First-principles data

rVV10 predicts that As replacing Te (As_{Te}) (site 1 of 3) in ordered GaTe₀.₃₇₅Se₀.₅S₀.₁₂₅ (P1) (sublattice concentration 1/6) has a lattice constant a of 3.949 Å, a lattice constant b of 6.829 Å, a lattice constant c of 16.43 Å, a mean distance from the doped site to its 3 nearest neighbours of 2.465 Å and a change in volume per atom of -2.274 %.
SevenNet-0 (machine-learned potential) gives Sr₂MgNiIn₆ (P3̄m1) a volume of 26 Å³/atom.